Simulation summary

## gaseous HfCl2, name: hafnium dichloride
binary-encounter-Bethe (BEB) theory on Hartree-Fock orbitals with an ωB97M-V threshold results
remark: not checked against measurements; Hartree-Fock's electronic state may differ from DFT's
total ionisation cross section σ$_{ion}$ for 70 eV electrons: 10.9 Å²
total ionisation cross section σ$_{ion}$ for 100 eV electrons: 10.4 Å²
total ionisation cross section σ$_{ion}$ for 200 eV electrons: 7.93 Å²
total ionisation cross section σ$_{ion}$ for 500 eV electrons: 4.54 Å²
total ionisation cross section σ$_{ion}$ for 1000 eV electrons: 2.72 Å²

## adsorbed hydrogen atom on a ruthenium (0001) surface already carrying 1.3 cyclopentadienyl ligands per square nanometer, slab area 1.59 × 10⁻¹⁴ cm² per cell
r2SCAN+rVV10//rev-vdW-DF2 results
remark: the same calculation in rev-vdW-DF2 missed its lab check on clean surfaces
energy of formation from H$_2$(g): -0.71 eV

## single interstitial Ag atom in a-TaB$_2$, seeded in the largest open-volume sites and relaxed, site-averaged
r²SCAN results
remark: not checked against measurements; a learned potential made the glass
solution energy with bulk silver as the reference state: 2.93 eV

## gaseous (di-sec-butylamino)silane (SiH3(NsBu2)), C atom (bonded to H, N and 2 C; one of 2 alike), one molecule in free space
PBEsol ΔSCF on r2SCAN+rVV10 geometries results
C 1s binding energy (referenced to the vacuum level, calibrated to one measured line): 291.22 eV
C 1s core-level shift with respect to C bound to 4 H atoms in gaseous CH$_4$: 0.38 eV